First-principles data

r2SCAN molecular dynamics run on initially bare cubic TaN(100), then modified (added F: 5.2 per nm²), recoil ejection of F from the surface, kick along the outward normal to the F atom, which has 1 F-Ta bond to the surface and is outermost, 0.77 nm² cell at 0 K, one trajectory after a recoil of 6.21 eV (remark: the fragment may still share charge with the slab where its flight was stopped) finished: force pulling the F back (at 7.09 fs) = 3.59 eV/Å, force pulling the F back (at 15.59 fs) = 2.65 eV/Å, force pulling the F back (at 24.29 fs) = 1.67 eV/Å, force pulling the F back (at 36.88 fs) = 0.66 eV/Å, force pulling the F back (at 51.23 fs) = 0.33 eV/Å